Computed values

compound; system; theory; shortest bond length Zr-O [Å]; longest bond length Zr-O [Å]; bond length Zr-C (to the adsorbate) [Å]
bare monoclinic ZrO2(-111); "surface Zr atom (bonded to 6 O, and to C of the adsorbate; 0.8 Å below the adsorbate-free surface's top heavy atom) beside intact adsorbed InMe3, coverage 0.75 per nm²"; r²SCAN+rVV10; 2.05; 2.28; 2.76